At the vdW-DF-cx level, monoclinic RhNbO₄ (001) (space group P2/c) (7.7 Å film) (remark: doubtful: it includes the strain energy of another functional's geometry) shows a surface energy per unit area of 1.84 J/m2.